Simulation summary

[PBE0-D3(BJ)] gaseous MgCp(SH): Mg-C distance (centre to ligand) = 2.301 Å, Mg-S distance (centre to ligand) = 2.295 Å, intrinsic atomic orbital charge on the central Mg = 1.61 e, Bader charge on the central Mg = 1.65 e
[ωB97X-D3(BJ)] gaseous MgCp2, name: bis(cyclopentadienyl)magnesium: Mg-C distance (center to ligand) = 2.321 Å, Cp-Mg-Cp angle = 180 degrees
[ωB97X-D3(BJ)] gaseous MgEtCl⁻, doublet, anion of: chloro(ethyl)magnesium: Mg-C distance (center to ligand) = 2.150 Å, Mg-Cl distance = 2.323 Å, C-Mg-Cl angle = 117 degrees
[ωB97X-D3(BJ)] gaseous Mg(vinyl)2, name: divinylmagnesium: Mg-C distance (center to ligand) = 2.069 Å, C-Mg-C angle = 177 degrees
[ωB97X-D3(BJ)] gaseous Mg(CF3)2, name: bis(trifluoromethyl)magnesium: Mg-C distance (center to ligand) = 2.132 Å, C-Mg-C angle = 179 degrees
[PBE0-D3(BJ)] gaseous MgPh2: Mg-C distance (centre to ligand) = 2.079 Å, intrinsic atomic orbital charge on the central Mg = 1.41 e, Bader charge on the central Mg = 1.58 e